W$_2$Cr$_3$Ge [R-3m] | r2SCAN | number of electrons in occupied 4p states per Ge atom: 3.0 | occupied Ge 4p band centre relative to E$_F$: -4.97 eV
Rb6KO4 [P63mc] | r2SCAN+rVV10 | number of electrons in occupied 4p states per Rb atom: 6.0 | occupied Rb 4p band centre relative to E$_F$: -10.88 eV | number of electrons in occupied 3p states per K atom: 6.0 | occupied K 3p band centre relative to E$_F$: -12.76 eV | number of electrons in occupied 2p states per O atom: 5.3 | occupied O 2p band centre relative to E$_F$: -0.64 eV
In$_6$Ga$_3$Sn [R32] | r2SCAN | number of electrons in occupied 4p states per Ga atom: 2.1 | occupied Ga 4p band centre relative to E$_F$: -3.52 eV | number of electrons in occupied 5s states per Sn atom: 1.5 | occupied Sn 5s band centre relative to E$_F$: -6.77 eV | number of electrons in occupied 5p states per Sn atom: 2.5 | occupied Sn 5p band centre relative to E$_F$: -3.04 eV
IrSbTe [Pca2$_1$] | r2SCAN | number of electrons in occupied 5s states per Te atom: 1.8 | normalized first moment of the occupied Te 5s projected density of states about the VBM: -11.72 eV | number of electrons in occupied 5p states per Te atom: 4.1 | normalized first moment of the occupied Te 5p projected density of states about the VBM: -3.56 eV
SrMn$_2$O$_4$ [Pmmn] | r2SCAN+U | number of electrons in occupied 3d states per Mn atom: 4.9 | normalized first moment of the occupied Mn 3d projected density of states about the VBM: -3.34 eV | number of electrons in occupied 2p states per O atom: 5.1 | normalized first moment of the occupied O 2p projected density of states about the VBM: -2.96 eV
LiPtH$_2$F$_8$ [P-1] | r2SCAN+rVV10 | number of electrons in occupied 5d states per Pt atom: 7.0 | normalized first moment of the occupied Pt 5d projected density of states about the VBM: -4.35 eV | number of electrons in occupied 1s states per H atom: 0.3 | normalized first moment of the occupied H 1s projected density of states about the VBM: -6.48 eV | number of electrons in occupied 2p states per F atom: 5.5 | normalized first moment of the occupied F 2p projected density of states about the VBM: -3.18 eV
SrPtAu11 [C2/m] | r2SCAN | number of electrons in occupied 5d states per Pt atom: 9.2 | occupied Pt 5d band centre relative to E$_F$: -2.80 eV | number of electrons in occupied 5d states per Au atom: 9.8 | occupied Au 5d band centre relative to E$_F$: -4.20 eV
Rh$_3$Zn$_7$ [C2/m] | r2SCAN | number of electrons in occupied 4d states per Rh atom: 8.8 | occupied Rh 4d band centre relative to E$_F$: -2.46 eV | number of electrons in occupied 3d states per Zn atom: 10 | occupied Zn 3d band centre relative to E$_F$: -7.62 eV
FrSeF$_6$ [R-3m] | r2SCAN | number of electrons in occupied 4p states per Se atom: 1.4 | normalized first moment of the occupied Se 4p projected density of states about the VBM: -7.83 eV | number of electrons in occupied 2p states per F atom: 5.4 | normalized first moment of the occupied F 2p projected density of states about the VBM: -4.36 eV
La$_3$GaSi$_3$ [Imm2] | r2SCAN | number of electrons in occupied 5d states per La atom: 2.2 | occupied La 5d band centre relative to E$_F$: -1.94 eV | number of electrons in occupied 4f states per La atom: 0.1 | occupied La 4f band centre relative to E$_F$: -1.66 eV | number of electrons in occupied 4s states per Ga atom: 1.0 | occupied Ga 4s band centre relative to E$_F$: -7.24 eV
Pt2Cu5Ga [Pbam] | r2SCAN | number of electrons in occupied 4p states per Ga atom: 2.5 | occupied Ga 4p band centre relative to E$_F$: -4.76 eV
arsenopyrite iron arsenic sulfide | r2SCAN | number of electrons in occupied 3p states per S atom: 4.3 | normalized first moment of the occupied S 3p projected density of states about the VBM: -4.71 eV